First-principles data

Cs2NaTa3O9 (P-3m1) was studied in r2SCAN+D3(BJ)-ATM (remark: doubtful), where its hole effective mass (harmonic mean over directions) equals 1.514 m_0.

Mg2KInS4 (I-42m, #121) (in the Mg2AgInS4 lattice) was studied in GGA-PBEsol (remark: without LO-TO splitting), where its ω_max(Γ) equals 403 cm^-1.